Compound, Space group, System, Method, Mean outward NN displacement Δr around the defect [Å], Largest displacement of a host atom [Å]
Hf2GaN, "R3m, #160", "neutral Ga antisite on the Hf site (site 1 of 2), 28-atom supercell", r²SCAN, 0.071, 0.428
Y4RuIr2, "R-3m, #166", "neutral Y antisite on the Ru site, 28-atom supercell", r²SCAN, 0.158, 0.187
monazite-type LaAsO4, "P21/c, #14", "neutral As vacancy defect, 24-atom supercell", HSE, -0.412, 1.459
Sn2Ge2SeTe3, "R3m, #160", "neutral Se antisite on the Sn site (3-fold site), 32-atom supercell", r²SCAN, 0.199, 0.362
Ba3InSe4Cl, "I4/mcm, #140", "neutral Ba vacancy defect (14-fold site), 36-atom supercell", r²SCAN, 0.090, 0.262
LaPt2Al3, "P6/mmm, #191", "neutral La vacancy defect, 36-atom supercell", r²SCAN, -0.048, 0.206
NbCoAl5, "P4/mmm, #123", "neutral Al vacancy defect (12-fold site), 28-atom supercell", r²SCAN, -0.020, 0.064
Sn4PtSe10, "P-3m1, #164", "neutral Se vacancy defect (site 4 of 5), 45-atom supercell", r²SCAN+rVV10, 0.005, 0.135
Pt4AuCu, "P4/mmm, #123", "neutral Au antisite on the Pt site (next to 4 Cu and 8 Pt), 24-atom supercell", r²SCAN, 0.019, 0.051
IrCoGa2, "Fm-3m, #225", "neutral Ir antisite on the Ga site, 32-atom supercell", r²SCAN, 0.021, 0.048
TiPt2Al, P4/mmm, "neutral Ti vacancy, under -1% of biaxial strain in the (001) plane, 48-atom cell", GGA-PBEsol, -0.033, 0.159
CrCo7, Fm-3m, "neutral Co vacancy (next to 12 Co), 32-atom cell", r²SCAN, -0.025, 0.025